DFT results

crystal; method; electrically active surface concentration [10¹⁹ cm⁻³]
20-nm-thick silicon with 7×10²⁰ P atoms/cm³ on a wafer with 1×10¹⁸ In atoms/cm³ following heat treatment at 1250 °C for 0.0033 s; r2SCAN solubility by mass action in a pair-diffusion simulation; 33.4
30-nm-thick germanium with 4×10²⁰ Ga atoms/cm³ on a wafer with 1×10¹⁸ P atoms/cm³ following heat treatment at 700 °C for 60 s; VASP (LDA); 32.6
19-nm-thick silicon with 6×10²⁰ P atoms/cm³ on a wafer with 1×10¹⁸ B atoms/cm³ following heat treatment at 1250 °C for 0.0032 s; r2SCAN solubility by mass action in a pair-diffusion simulation; 33.1